- polar orthorhombic ZrO2 with Ti substituting for 6.25% of the cations, (111) film with εxx = εyy = 0% in the film plane, one Zr30Ti2O64 SQS supercell, homogeneous reversal, former spacer layers carrying the polarization afterwards and former polar layers acting as spacers: r2SCAN+rVV10 mean anion displacement relative to the cations 0.561 angstrom, effective charge per anion over the polarisation reversal path -1.97 e
- polar orthorhombic (Pca21) HfO2 with Lu on 12.5% of the cation sites and Nb on 12.5% of the cation sites, stress-free, one quasi-random Hf24Lu4Nb4O64 cell, uniform polarization reversal with the polar and spacer layers swapping roles: r2SCAN+rVV10 mean anion displacement relative to the cations 0.573 angstrom, effective charge per anion over the polarisation reversal path -1.96 e